compound & case & theory & remark & result \\
\hline
a free-standing (100) film of 6 cation layers cut from antipolar orthorhombic (Pbca) Hf0.5Zr0.5O2 & indexed on a 10.0 × 5.2 × 5.1 Å cell, Hf and Zr in alternate planes, with 2 HCl taken up on each face per 27 Å² cell & r2SCAN+rVV10 & not checked against measurements & ECoN in cation layer 1 from the surface (mean of both sides) 6.7; ECoN in cation layer 2 from the surface (mean of both sides) 6.8; ECoN in cation layer 3 from the surface (mean of both sides) 6.9 \\
free-standing La$_2$O$_3$ (0001) thin film of 4 cation layers (hexagonal, P-3m1) & indexed on a 3.9 × 3.9 × 6.1 Å cell, 2×2 cell, with 3 NH3 taken up on each face per 53 Å² cell & r2SCAN+rVV10 & not checked against measurements & ECoN in cation layer 1 from the surface (mean of both sides) 5.3; ECoN in cation layer 2 from the surface (mean of both sides) 6.0 \\